Calculated properties

| formula | symmetry | functional | result | measured |
|---|---|---|---|---|
| HfZr₄N₅ | R3̄m, no. 166 | PBEsol | volumetric mass density 8.69 g/cc; energy relative to the most stable decomposition products 12 meV atom⁻¹; DOS at EF 0.37 per eV per atom | - |
| Ba3Pb2(BO3)3Br | C2221 | r2SCAN | volumetric mass density 5.90 g/cc; energy relative to the most stable decomposition products -12 meV atom⁻¹; cohesive energy Ec 5.75 eV per atom | - |
| W₃₁Ga | Fm3̄m, no. 225 | r2SCAN | volumetric mass density 18.88 g/cc; energy relative to the most stable decomposition products 24 meV atom⁻¹; cohesive energy Ec 7.79 eV per atom; DOS at EF 0.39 per eV per atom | - |
| CeRh₃B₂ | P6/mmm, no. 191 | r2SCAN | volumetric mass density 9.78 g/cc; energy relative to the most stable decomposition products -17 meV atom⁻¹; cohesive energy Ec 6.21 eV per atom; DOS at EF 0.50 per eV per atom | - |
| LiGaPo₂ | I4̄2d, no. 122 | r2SCAN | volumetric mass density 6.20 g/cc; energy relative to the most stable decomposition products 5 meV atom⁻¹; cohesive energy Ec 2.71 eV per atom | - |
| MgZr(BO₃)₂ | R3̄, no. 148 | r2SCAN | volumetric mass density 3.91 g/cc; energy relative to the most stable decomposition products 16 meV atom⁻¹; cohesive energy Ec 6.72 eV per atom | - |
| Pb₃SnO₅ | P2₁, no. 4 | r2SCAN+rVV10 | volumetric mass density 8.33 g/cc; energy relative to the most stable decomposition products 127 meV atom⁻¹; cohesive energy Ec 4.35 eV per atom | - |
| CuZr15O32 | P1 | r2SCAN | volumetric mass density 5.99 g/cc; energy relative to the most stable decomposition products 67 meV atom⁻¹; cohesive energy Ec 7.23 eV per atom | - |
| Sr₃Pd₂Sb₃ | Cmcm, no. 63 | r2SCAN | volumetric mass density 6.42 g/cc; energy relative to the most stable decomposition products 25 meV atom⁻¹; cohesive energy Ec 3.68 eV per atom; DOS at EF 0.29 per eV per atom | - |
| Pt₁₅ZnSi₈ | I4̄m2, no. 119 | r2SCAN | volumetric mass density 14.37 g/cc; energy relative to the most stable decomposition products 45 meV atom⁻¹; cohesive energy Ec 5.87 eV per atom; DOS at EF 0.30 per eV per atom | - |
| Sc₃Mg₄Al | Immm, no. 71 | r2SCAN | volumetric mass density 2.45 g/cc; energy relative to the most stable decomposition products 29 meV atom⁻¹; cohesive energy Ec 2.95 eV per atom; DOS at EF 0.68 per eV per atom | - |
| Zr₂AgCd | P4/mmm, no. 123 | r2SCAN | volumetric mass density 8.04 g/cc; energy relative to the most stable decomposition products 72 meV atom⁻¹; cohesive energy Ec 3.89 eV per atom; DOS at EF 0.76 per eV per atom | - |
| Sc₆Cu₅Ge | Immm, no. 71 | r2SCAN | volumetric mass density 5.30 g/cc; energy relative to the most stable decomposition products 37 meV atom⁻¹; cohesive energy Ec 4.33 eV per atom; DOS at EF 0.62 per eV per atom | - |
| HfNb₄C₄ | I4/m, no. 87 | r2SCAN | volumetric mass density 8.68 g/cc; energy relative to the most stable decomposition products 50 meV atom⁻¹; cohesive energy Ec 7.67 eV per atom; DOS at EF 0.46 per eV per atom | - |
| K₂Mo₃Se₁₈ | P2₁, no. 4 | r2SCAN | volumetric mass density 4.58 g/cc; energy relative to the most stable decomposition products 22 meV atom⁻¹; cohesive energy Ec 3.27 eV per atom | - |
| Bi4Ta2O11 | P-1 | r2SCAN | volumetric mass density 9.22 g/cc; energy relative to the most stable decomposition products -2 meV atom⁻¹; cohesive energy Ec 5.41 eV per atom | Bi4Ta2O11 (phase not stated): density 9.306 g/cm³ (from XRD lattice parameters) |
| Ca₂NiO₃Br | P4/nmm, no. 129 | r2SCAN+U+rVV10 | volumetric mass density 4.29 g/cc; energy relative to the most stable decomposition products 41 meV atom⁻¹; DOS at EF 0.15 per eV per atom | - |
| AuInTe₂ | I4̄2m, no. 121 | r2SCAN+rVV10 | volumetric mass density 7.03 g/cc; energy relative to the most stable decomposition products 3 meV atom⁻¹; cohesive energy Ec 3.12 eV per atom | - |
| HoMoO₄Cl | C2/m, no. 12 | r2SCAN+rVV10 | volumetric mass density 5.10 g/cc; energy relative to the most stable decomposition products -44 meV atom⁻¹ | - |
| HgAu₂GeSeS₃ | Cm, no. 8 | r2SCAN | volumetric mass density 7.17 g/cc; energy relative to the most stable decomposition products 107 meV atom⁻¹; cohesive energy Ec 2.96 eV per atom | - |
| V₅Se₈ | C2/m, no. 12 | revTPSS | volumetric mass density 6.06 g/cc; DOS at EF 0.42 per eV per atom | - |
| MoAl₂ | Cmcm, no. 63 | r2SCAN | volumetric mass density 5.53 g/cc; energy relative to the most stable decomposition products 33 meV atom⁻¹; cohesive energy Ec 4.60 eV per atom; DOS at EF 0.28 per eV per atom | - |
| Ag₃PTe₄ | Pmn2₁, no. 31 | r2SCAN | volumetric mass density 5.90 g/cc; energy relative to the most stable decomposition products 57 meV atom⁻¹; cohesive energy Ec 2.64 eV per atom | - |
| MgGaAlS₄ | I4̄, no. 82 | r2SCAN | volumetric mass density 2.67 g/cc; energy relative to the most stable decomposition products 8 meV atom⁻¹; cohesive energy Ec 4.09 eV per atom | - |